According to r2SCAN shifted to the HSE06 gap, BiIr2O6 (P-31m) has a calculated optical absorption onset relative to E_g of 0.05 eV, a direct-transition absorption onset at α = 10 × 10⁴ cm⁻¹ of 0.83 eV, a 589 nm absorption coefficient due to k-conserving transitions of 29 per μm and a η_max of an ideal 0.5 μm thick solar cell (direct transitions only) of 23.8 %.
According to r2SCAN+rVV10, C₁₃H₂₁ClO₄ (P1̄) has a CBM effective mass of 11.00 m_e.
According to r2SCAN+rVV10, C12H9BrCl3NO (P-1) has a 2p orbital population per C atom (occupied states) of 2.7, an occupied C 2p band center relative to the valence band maximum of -5.08 eV, a 1s orbital population per H atom (occupied states) of 0.6, an occupied H 1s band center relative to the valence band maximum of -6.40 eV, a 2p orbital population per O atom (occupied states) of 4.7 and an occupied O 2p band center relative to the valence band maximum of -5.00 eV.
According to r2SCAN+rVV10, C6H6N10O8 (P-1) has a 2p orbital population per N atom (occupied states) of 2.8 and an occupied N 2p band center relative to the valence band maximum of -6.37 eV.
At the r2SCAN+U level, barium cobalt arsenate (R3̄) shows a magnetization M of 0.46 Bohr magnetons per atom.
According to DFT (r2SCAN), NaAmC₂O₆ (Pmc2₁) has an energy above the ground-state hull of 0.0 meV per atom, a cohesive energy of 5.70 eV/atom, a crystal density of 5.56 g/cm3 and a ΔE_f with SOC of -2.152 eV/atom.
According to DFT (r2SCAN), Fe₃Mn₄Sc₂C₃ (C2/c) has a 2p orbital population per C atom (occupied states) of 3.4 and an occupied C 2p band centre relative to E_F of -4.42 eV.
According to r2SCAN+rVV10 shifted to the HSE06 gap, C₈H₄N₂O₂ (P2₁/c) has a RI (long-wavelength limit) of 1.88, an ion-clamped dielectric constant of 3.52, a RI at 589 nm of 1.95, an optical birefringence (λ → ∞) of 0.492, a birefringence (λ = 589 nm) of 0.569 and a ν_d of 15.
According to DFT (r2SCAN), AgRhMg₂ (P4/mmm) has a reflectance at 450 nm of 47 %, a reflectance at 550 nm of 65 %, a reflectance at 633 nm of 74 % and a reflectance at 650 nm of 74 %.
At the r2SCAN+rVV10 level, BiSnInLa (Pmmm) shows a ρλ product along the least favorable axis of 17.1 ×10⁻¹⁶ Ω m².
At the DFT (r2SCAN) level, VMnFeRu (F-43m) shows an unscreened free-carrier plasma energy ħω_p of 2.56 eV, an energy of the lowest-lying plasmon of 10.90 eV, a solar absorptance α_s (opaque) of 35 %, a visible transmittance T_vis at a film thickness of 10 nm of 11 % and a mean imaginary part of the interband dielectric function from 800 to 2500 nm of 59.
According to DFT (r2SCAN), AuRhMg₂ (P4/mmm) has a bulk modulus of 111 GPa.
According to DFT (r2SCAN), Hf3NiGa2Al3 (P-62m) has an ε_2^inter(3 eV) of 16 and an ε_2^inter(5 eV) of 11.
At the DFT (r2SCAN) level, Nb₃C₂S (P6₃/mmc) shows a bare plasma frequency ω_pl of 4.60 eV, an rms band velocity at the Fermi level of 5.28 ×10⁵ m/s and a product of electrical resistivity ρ and carrier mean free path λ of 13.3 ×10⁻¹⁶ Ω m².
At the r2SCAN+rVV10 level, HfSe2S (P21/m) shows a rate of change of the band gap with pressure of -91.4 meV/GPa, a calculated ∂E_g/∂(ln V) of 3.41 eV, a calculated change in the smallest direct energy gap per unit volumetric strain of 4.09 eV and a K of 37.3 GPa.
According to DFT (r2SCAN), Ga₂Au₄ScCa (R3̄m) has a D(E_F) with spin-orbit interaction of 0.36 per eV per atom.
At the DFT (r2SCAN) level, NbW6Mo (Cmmm) shows a D(E_F) with spin-orbit interaction of 0.37 per eV per atom.
According to r2SCAN shifted to the HSE06 gap, K2YNb5O15 (Cmmm) has a RI (long-wavelength limit) of 2.21, an ion-clamped dielectric constant of 4.88, a RI at 589 nm of 2.30, an optical birefringence (λ → ∞) of 0.126, a birefringence (λ = 589 nm) of 0.147 and a ν_d of 18.
At the DFT (r2SCAN) level, Zn₃Ni₂Ba (Cmcm) (remark: metallic, and in good metals electrons carry most of the heat) shows a ratio of bulk modulus to shear modulus of 3.05, a longitudinal elastic wave velocity (v_l) of 3.97 km/s, a transverse elastic wave velocity v_t of 1.90 km/s, a mean sound velocity v_m of 2.13 km/s, a Debye temperature (Θ_D) of 244 K and a minimum lattice thermal conductivity κ_min of 0.64 W m-1 K-1.
At the r2SCAN with spin–orbit coupling level, TaAsPCl₁₃ (Cmc2₁) shows a r²SCAN energy gap with spin-orbit interaction of 3.12 eV.
At the DFT (r2SCAN) level, Zn₄AuIrLa₂ (Amm2) shows a N(E_F) of 0.50 per eV per atom.
According to r2SCAN+rVV10, Ca₂Fr₃Cl₇ (I4/mmm) has a calculated smallest direct gap of 5.64 eV, a calculated band gap including spin-orbit coupling of 5.52 eV and a calculated direct band gap with SOC of 5.54 eV.
At the DFT (r2SCAN) level, YIrAl4 (Cmcm) shows a calculated energy band gap of 0.00 eV.
At the DFT (r2SCAN) level, Cu₂Zr₃ (P4/mmm) shows a V/N of 18.5 Å³ per atom.